Simulation summary

At the r²SCAN+rVV10 level, Li at an interstitial site (Li_i) in Al4Sb3As (P-43m) (atomically ordered alloy) shows a Q_Bader(Li), q = +1 of 0.88 e.

According to r²SCAN+rVV10, interstitial Li in Al2SbAs (P-4m2) (an ordered alloy) has a Q_Bader(Li), q = +1 of 0.87 e.

At the r²SCAN+rVV10 level, a Li dopant on a Cd site (LiCd) in cubic CdTe shows a Q_Bader(Li), q = -1 of 0.87 e.

At the r²SCAN+rVV10 level, Li at an interstitial site (Li_i) in 2H-MoTe2 shows a Q_Bader(Li), q = +1 of 0.88 e.